formula, case, method, remark, 0 K thermochemical limit for the reaction [eV]
gas-phase dissociative electron attachment e⁻ + SiCl(OEt) → Si(OEt)⁻ + Cl, -, B2GP-PLYP-D3(BJ)//ωB97X-D3(BJ), not checked against measurements, 4.23
Cl⁺ fragment ion production via e⁻ + CoCl2 → CoCl + Cl⁺ + 2e⁻ in the gas phase, -, B2GP-PLYP-D3(BJ)//ωB97X-D3(BJ), not checked against measurements; spin-contaminated; an electronic state is unsure, 17.48
Cl⁺ fragment ion production via e⁻ + AlCl(AsH3) → Al(AsH3) + Cl⁺ + 2e⁻ in the gas phase, -, CCSD(T)//ωB97X-D3(BJ), not checked against measurements, 17.93
gas-phase DEA reaction e⁻ + SiI → Si + I⁻, -, B2GP-PLYP-D3(BJ)//ωB97X-D3(BJ), not checked against measurements, 0.11
F⁺ fragment ion production via e⁻ + HfF3(NH2) → HfF2(NH2) + F⁺ + 2e⁻ in the gas phase, -, CCSD(T)//ωB97X-D3(BJ), not checked against measurements, 24.25
gas-phase dissociative electron attachment e⁻ + AcOMe → CH3OC(O)CH2 + H⁻, parent molecule: methyl acetate, ωB97M-V//ωB97X-D3(BJ), not checked against measurements, 3.42
gas-phase electron-impact dissociative ionization e + WO2I2 → WO2I⁺ + I + 2e, -, PBE0-D3(BJ)//ωB97X-D3(BJ), not checked against measurements, 12.36
gas-phase dissociative ionization e⁻ + SiMeCl2 → SiCl2⁺ + CH3 + 2 e⁻, -, r²SCAN-D4//ωB97X-D3(BJ), not checked against measurements, 11.46
gas-phase dissociative electron attachment e⁻ + TaCl3(OMe) → TaCl3⁻ + OCH3, -, ωB97M-V//ωB97X-D3(BJ), not checked against measurements; a ground state's spin is unsure, 3.12
electron-induced heterolytic cleavage NiOF → NiF⁺ + O⁻ in the gas phase, -, B2GP-PLYP-D3(BJ)//ωB97X-D3(BJ), not checked against measurements, 12.16
gas-phase ion-pair formation e⁻ + Bi(vinyl) → Bi⁺ + C2H3⁻ + e⁻, -, ωB97M-V//ωB97X-D3(BJ), not checked against measurements; an atom's spin-orbit lowering may be too small, 8.70
dissociation of an isolated ZrCl2(OH) molecule into ZrCl(OH) and Cl⁻ upon capture of a free electron, -, ωB97M-V//ωB97X-D3(BJ), not checked against measurements; a ground state's spin is unsure, 1.81
the gas-phase dissociative ionization e⁻ + S2F2 → SSF⁺ + F + 2 e⁻, parent molecule: disulfur difluoride, ωB97M-V//ωB97X-D3(BJ), not checked against measurements, 12.41
gas-phase dissociative electron attachment e⁻ + Hf(MeCp)2Me(OMe) → Hf(MeCp)Me(OMe)⁻ + MeCp, -, B2GP-PLYP-D3(BJ)//ωB97X-D3(BJ), not checked against measurements, 4.03
gas-phase dissociative electron attachment e⁻ + NiCl2(OMe2) → NiCl(OMe2) + Cl⁻, -, r²SCAN-D4//ωB97X-D3(BJ), not checked against measurements, 0.04
gas-phase ionizing electron–W(O)H2 collision yielding O + WH2⁺ + 2e with the ion in a rearranged structure, -, r²SCAN-D4//ωB97X-D3(BJ), not checked against measurements, 16.08